DFT results

r²SCAN run on Sc3Se2S2 (C2/m) finished: L* = 52, a* coordinate in CIELAB color space = -3, CIE 1976 b* coordinate = -12, C* = 13